Simulation summary

formula & symmetry & case & theory & result & lab value \\
\hline
lithium potassium sulfate (KLiSO$_4$) & F-43m & - & vdW-DF2 & electron band mass 0.63 m0 & - \\
germanium disulfide (GeS$_2$) & I-42d & under biaxial strain of -1.5% in the (001) plane & HISS & calculated E$_{gap}$ 4.3 eV & unstrained GeS2 (amorphous): optical gap = 3.07 eV \\
VWIrPt & Pmmm & - & DFT-HSE06 & shear sound speed (polycrystalline) 3.225 km s⁻¹; Θ$_D$ (elastic) 439.9 K & - \\
Ca2PtAuP2 & P-6m2 & +4.5% biaxial strain in the (001) plane & LAK & DOS near E$_F$ (about ±0.2 eV) 0.208 states/eV per atom & - \\
gamma-germanium nitride & - & uniaxially strained by +2% along [001] & DFT (LDA) & strain energy per atom 3.638 meV per atom; uniaxial normal stress (compression negative) 6.040 GPa & - \\
La$_2$RhPd & P4/mmm & - & DFT-r2SCAN & formation energy from the elements -0.7 eV/atom & - \\
Y2BiTe & R-3m & - & SevenNet-l3i5 (machine-learned potential) & single-crystal elastic constant C44 39.55 GPa; Poisson's ratio (Voigt–Reuss–Hill average) 0.322; aggregate compressional wave velocity V$_P$ 3.428 km s⁻¹; shear sound speed (polycrystalline) 1.755 km s⁻¹; Θ$_D$ (elastic) 186.5 K & - \\
ordered Sc$_{0.875}$In$_{0.125}$N & P4/mmm & - & PET-OMAD-S (machine-learned potential) & volume 11 Å³ per atom & - \\
KGaAsH & P3m1 & - & GW (G0W0 from PBE) & calculated E$_{gap}$ 1.7 eV & - \\
Ba$_2$NiCd & R3m & - & DFT (LDA) & volume 35 Å³ per atom & - \\
AuAlS$_2$ & P3m1 & - & DFT-PBEsol & hole effective mass m$_h$* harmonically averaged over directions 0.510 m0 & - \\
InAl$_4$NAs$_4$ & Imm2 & - & MS-B86bl & electron band mass 0.10 m0 & - \\